a-BN (sp²), reaction B-N + HCl → B-Cl + H-N of one molecule with one B-N bond, pre-reaction complex at one 1.45 Å bond chosen for its low TS energy, attacked B coordinated by 3 N, leaving N by 3 B at 112° and 115° to that bond by r2SCAN+rVV10 (remark: the glass is a bond-switching model) → Bader atomic charge Q of the attacked boron centre 2.26 e, Bader charge q(N) of the leaving atom -2.24 e, net Bader charge on the reacting molecule's Cl -0.43 e, Bader charge q(H) of the transferred atom 0.36 e